bare Mo(110), surface Mo atom (bonded to 10 Mo, and to O and Ti of the adsorbate; 0.1 Å above the adsorbate-free surface's top heavy atom; one of 2 alike) beside intact adsorbed Ti(OMe)4, coverage 0.89 per nm² / r2SCAN on r2SCAN+rVV10 geometries / net Bader charge of the molybdenum atom in the ground state 0.17 e / Bader charge of Mo with the core hole (hole charge included) -0.27 e